We ran HSE06 on a B substitutional on Mg next to a vacancy on the O sublattice in B1 MgO (remark: B_Mg–v_O can rearrange into a lower defect; shallow levels aren't counted) and found that its highest stable charge is 3 e and its lowest stable charge is -1 e.
When Ge on Zr's site next to N on O's site in monoclinic ZrO2 in P21/c is calculated with HSE06 (remark: the host may rearrange around Ge_Zr–N_O(+7); Ge_Zr–N_O(+7) may not be converged; shallow levels aren't counted), the highest stable charge is 7 e.
When the Bi–vacancy pair in diamond-cubic Ge is calculated with HSE06 (remark: shallow levels aren't counted), the highest stable charge is 0 e and the lowest stable charge is -3 e.
We ran HSE06 on a W substitutional on In next to a vacancy on the In sublattice in bixbyite In2O3 (remark: the host may rearrange around W_In–v_In(+3); shallow levels aren't counted) and found that its highest stable charge is 3 e.
We ran HSE06 on Ca on Ga's site next to N on O's site in β-Ga2O3 in C2/m (remark: shallow levels aren't counted) and found that its highest stable charge is 3 e and its lowest stable charge is -2 e.
When an O substitutional on Se next to a Re substitutional on W in 2H-WSe2 is calculated with HSE06 (remark: shallow levels aren't counted), the highest stable charge is 1 e and the lowest stable charge is -1 e.
We ran HSE06 on Hf on Si's site next to S on O's site in α-quartz SiO2 in P3221 (remark: Hf_Si–S_O(+3) may not be converged; shallow levels aren't counted) and found that its highest stable charge is 3 e.
We ran HSE06 on antisite Si on the C sublattice next to the H interstitial in 4H-SiC (remark: shallow levels aren't counted) and found that its highest stable charge is 1 e and its lowest stable charge is -1 e.
We ran HSE06 on a Si substitutional on La next to the H interstitial in A-La2O3 (remark: shallow levels aren't counted) and found that its highest stable charge is 2 e and its lowest stable charge is -2 e.
When Re on Mo's site next to a vacancy of S in 2H-MoS2 in P63/mmc is calculated with HSE06 (remark: shallow levels aren't counted), the highest stable charge is 1 e and the lowest stable charge is -1 e.
We ran HSE06 on a Ti substitutional on Al next to a Zr substitutional on Al in α-Al2O3 (remark: shallow levels aren't counted) and found that its highest stable charge is 2 e and its lowest stable charge is -2 e.
When C on N's site next to Mg on Si's site in β-Si3N4 in P63/m is calculated with HSE06 (remark: C_N–Mg_Si(+3) can rearrange into a lower defect; C_N–Mg_Si can rearrange into a lower defect; shallow levels aren't counted), the highest stable charge is 3 e.